According to r2SCAN+D3(BJ), ordered TlGaS0.5Se1.5 in R3m, rhombohedral has a volume per atom of 26.6 Å³/atom. According to PBEsol, PdY4Zn in P4/mmm, tetragonal has a volume per atom of 24.9 Å³/atom. At the PET-OMat-S (machine-learned potential) level, AlCaCd2Ga in C2, monoclinic shows a volume per atom of 23.1 Å³/atom. At the PBEsol level, TlHBr in Immm (remark: doubtful) shows a volume per atom of 29.4 Å³/atom. According to r2SCAN+D3(BJ)+SOC, Ba3S2Se4Sr3 in C2, monoclinic has a volume per atom of 32.1 Å³/atom. According to SevenNet-l3i5 (machine-learned potential), HfLi4O6Pt in C2, monoclinic has a volume per atom of 9.9 Å³/atom. According to PBEsol, LaPdSi in P-6m2, hexagonal (uniaxial strain ∥ [1-100]: +2.4%) has a volume per atom of 21.8 Å³/atom. At the SCAN+rVV10 level, SrNiAuZn in R3m shows a volume per atom of 20.9 Å³/atom. At the HSE06 level, Ga2GeNi2 in C2/m, monoclinic shows a volume per atom of 13.7 Å³/atom. According to PET-OMat-S (machine-learned potential), Ca8SnGeP2 in I4/mmm (at 2 GPa) has a volume per atom of 28.6 Å³/atom. According to SOGGA, CsGe2KPd in P-6m2, hexagonal has a volume per atom of 40.7 Å³/atom. At the r2SCAN level, AlHfSc2 in P4/mmm, tetragonal shows a volume per atom of 21.4 Å³/atom. At the HSE06 level, ordered Rb0.25K0.5Na0.25Br in P2/m, monoclinic shows a volume per atom of 36.0 Å³/atom. According to LDA, Ba2Bi2Cd in Cmc2_1, orthorhombic has a volume per atom of 37.1 Å³/atom. According to HSEsol, AgRhRuZr in F-43m, cubic has a volume per atom of 15.7 Å³/atom. At the r2SCAN level, ordered AlP0.5Sb0.5 in R3m, rhombohedral shows a volume per atom of 24.7 Å³/atom.